First-principles data

MgZr3Rh4 (R-3m), (11-20) surface, 9.1 Å film by DFT-HSE06 => E$_{vac}$ − E$_{F}$ 4.14 eV